r²SCAN+rVV10 predicts that Ca₃CdO₄ (calcium cadmium oxide) (space group Pmmn, no. 59) has a calculated density of 3.87 g/cm^3, a formation energy with respect to competing phases of 111 meV per atom and a cohesive energy of 5.11 eV atom⁻¹.
r2SCAN predicts that wurtsalt N₂ZnZr has a calculated density of 6.23 g/cm^3, a formation energy with respect to competing phases of -57 meV per atom and a cohesive energy of 5.30 eV atom⁻¹.
r2SCAN predicts that antiperovskite Mn₃NPt (space group Pm3̄m, no. 221) has a calculated density of 9.77 g/cm^3, a formation energy with respect to competing phases of -45 meV per atom, a cohesive energy of 4.69 eV atom⁻¹ and a total density of states (TDOS) at EF of 0.35 per eV per atom.
r2SCAN gives intermetallic Zr₄Ni₃Rh (space group Pmm2, no. 25) a calculated density of 7.87 g/cm^3, a formation energy with respect to competing phases of 11 meV per atom, a cohesive energy of 5.82 eV atom⁻¹ and a total density of states (TDOS) at EF of 0.68 per eV per atom.
PBEsol gives La4Cu (space group I4/m) a calculated density of 6.95 g/cm^3, a formation energy with respect to competing phases of 22 meV per atom and a total density of states (TDOS) at EF of 1.36 per eV per atom.
r2SCAN gives Ti3TcRh2 (space group P4/mmm) a calculated density of 8.41 g/cm^3, a formation energy with respect to competing phases of 5 meV per atom, a cohesive energy of 6.00 eV atom⁻¹ and a total density of states (TDOS) at EF of 0.59 per eV per atom.
r2SCAN gives SrPdP (strontium palladium phosphide) (space group P6₃/mmc, no. 194) a calculated density of 5.66 g/cm^3, a formation energy with respect to competing phases of -51 meV per atom, a cohesive energy of 4.21 eV atom⁻¹ and a total density of states (TDOS) at EF of 0.46 per eV per atom.
r2SCAN gives theta-tantalum nitride (space group P6̄m2, no. 187) a calculated density of 15.01 g/cm^3 and a formation energy with respect to competing phases of 20 meV per atom. When TaN (phase not stated) is measured, the density is 13.7 g/cm³.